Computed values

We ran HISS+SOC on triclinic C$_6$H$_{14}$N$_2$Te$_{10}$ (P-1) and found that its calculated VBM–CBM gap is 1.42 eV. When Cs2LaRuO6 (Fm-3m) is calculated with SCAN, the ΔH$_f$ is -1.94 eV/atom. We ran r²SCAN on monoclinic Pb$_2$Ag$_2$Bi$_2$Se$_3$S$_3$ (Pm) and found that its ΔH$_f$ is -0.39 eV/atom. When SmB5C (P4mm) ((001)-plane biaxial strain: +1%, cell clamped out of plane) is calculated with PBEsol, the magnetic moment per atom is 0.85 μB/atom. When orthorhombic LaY$_3$Si$_4$ (Amm2) (Amm2 ordered phase, 50% dissimilar pairs) is calculated with r²SCAN, the V/N is 22.9 Å3/atom. We ran PBEsol on Sc4ZrCd5 (P4/mmm) (on the lattice of Sc4ZrZn5) and found that its K$_0$ is 156 GPa. We ran PBEsol on TaRh2 (Immm) (on the lattice of TaPt2) and found that its density of states within about 0.2 eV of the Fermi energy is 1.109 states/eV per atom and its ⟨v$_F$⟩ is 3.130 10⁵ m/s. When rhombohedral Lu$_4$Co$_2$NiZn (R-3m) (in the Sc$_4$Co$_2$NiZn lattice) is calculated with r²SCAN, the c$_{33}$ is 251.9 GPa, the c$_{44}$ is 57.52 GPa, the ν$_{VRH}$ is 0.330, the polycrystalline longitudinal sound velocity is 4.414 km s⁻¹, the polycrystalline transverse sound velocity is 2.222 km s⁻¹ and the Debye temperature from elastic constants is 295.1 K. When orthorhombic MgPb$_3$Se$_2$Te$_2$ (Cmmm) is calculated with HSE06, the strong-absorption edge at α = 10 × 10⁴ cm⁻¹ is 1.961 eV, the reflectivity R(λ = 589 nm) is 47.90 %, the real refractive index (589 nm) is 5.360, the extinction coefficient k at 589 nm is 0.835, the real refractive index (193 nm) is 1.282 and the extinction coefficient k at 193 nm is 1.444. When rhombohedral BaHgZn$_2$ (R3m) is calculated with PBEsol, the V/N is 25.6 Å3/atom. When Ti3Mo4 (I4/mmm) (-0.8% biaxial strain in the (001) plane) is calculated with r²SCAN+SOC, the density of states within about 0.2 eV of the Fermi energy is 0.985 states/eV per atom. We ran rVV10 on triclinic C$_{11}$H$_{15}$CuCl$_2$N$_2$O$_2$ (P1) (at p = 4 GPa) (remark: doubtful: the cell isn't fully relaxed; without LO-TO splitting) and found that its ω$_{max}$(Γ) is 3332 1/cm. When orthorhombic Au$_4$InSb$_3$ (Cmmm) (-0.75% biaxial strain parallel to (010)) is calculated with BEEF-vdW, the V/N is 24.5 Å3/atom. We ran MACE-MPA-0 (machine-learned potential) on SrMgO4 (C2) and found that its V/N is 12.7 Å3/atom. When cubic Ti$_4$Nb$_4$W$_4$CoCu$_3$ (P-43m) is calculated with MACE-MPA-0 (machine-learned potential), the ΔH$_f$ is 0.02 eV/atom. When tetragonal C$_{24}$H$_{20}$Si (P-42$_1$c) (+1% biaxial strain parallel to (110)) is calculated with rVV10 (remark: doubtful: the cell isn't fully relaxed), the m$_h$* (harmonic average over directions) is 2.694 m_0, the total energy per atom referenced to zero strain is 0.135 meV/atom and the average in-plane stress (tensile positive) is 0.223 GPa.